## Ru2VGa in P4/mmm
r2SCAN results
√⟨v_F²⟩: 2.69 10⁵ m/s

## InTi4N3 in R-3m
r2SCAN results
√⟨v_F²⟩: 2.92 10⁵ m/s

## Sc3SnB in Pm-3m
r2SCAN results
√⟨v_F²⟩: 2.59 10⁵ m/s

## RaZr4S8 in R-3m
r2SCAN results
√⟨v_F²⟩: 4.27 10⁵ m/s
ω_p,mid/ω_p,min: 5.6